formula & symmetry & system & functional & calculated Eg (direct) [eV] \\
\hline
Ba4Ti3O10 & Cmce & at 9 GPa & B3LYP & 3.687 \\